DFT results

According to PBEsol+DMFT at 600 K with J = 0 eV and a fixed double counting, paramagnetic, CoNi in P-3m1, no. 164 (j: 0.0, double counting: fixed, bands: pbesol, kelvin: 600) has a paramagnet's gap by DMFT of 0.0 eV, a mass enhancement by DMFT of 1.77, an electronic heat capacity coefficient γ by DMFT, per formula unit of 19.1 mJ/(mol K²), a paramagnet's largest lasting local moment along one axis by DMFT of 0.25 μB and a largest instantaneous local moment along one axis by DMFT of 1.33 μB.
According to r2SCAN+U, Na2NiIn2O5 in R3m, no. 160 has a density of 5.83 g/cm³ and an energy above competing phases of 63 meV/atom.